Simulation summary

1. aqueous [Mg(C5H7O2)(OH)(H2O)3], octahedral, singlet, ligand bound by 2 carbonyl O; ligand, in any protonation state: acetylacetonate: B3LYP-D4/C-PCM with no outer waters highest harmonic frequency 3842 cm⁻¹
2. 3-atom gold cluster supported on β-Si3N4(10-10) bearing 4.5 NH2 and 4.5 NH per square nanometre, unreacted with the surface: rev-vdW-DF2 (remark: the same calculation in r2SCAN+rVV10 missed its lab check; may include a change of the surface itself) energy change on going from the flat-lying to the heaped or upright form 0.70 eV